Simulation summary

According to r²SCAN+SOC, p-type transport in tetragonal Ga₂SiS (space group I-42d, no. 122) has a maximum PF/τ at 300 K of 34 ×10¹⁰ W/(m K² s), a maximum PF/τ at 600 K of 71 ×10¹⁰ W/(m K² s) and a maximum PF/τ at 900 K of 100 ×10¹⁰ W/(m K² s).